La2Co7 (P63/mmc): theory against experiment

Net moment
- measured: 0.733 μB (saturation moment per atom)
- calculated, r²SCAN: 1.076 μB/atom